We ran DFT (r2SCAN) on YMg3Pt2 (Pmc21) and found that its real part of the dielectric function at 633 nm is -8.4 and its absorptive part ε2 of the complex permittivity for 633 nm light is 18.
When Ca2Pt4Ge3As (P-4m2) is calculated with DFT (r2SCAN), the density of states at the Fermi level is 0.41 per eV per atom.
When Ba3LaAl8 (R3m) is calculated with DFT (r2SCAN), the maximum ρλ over the transport axes is 23.9 ×10⁻¹⁶ Ω m².
When Mg7Bi5 (C2/m) is calculated with r2SCAN+rVV10, the density of states at the Fermi energy including spin-orbit interaction is 0.18 per eV per atom.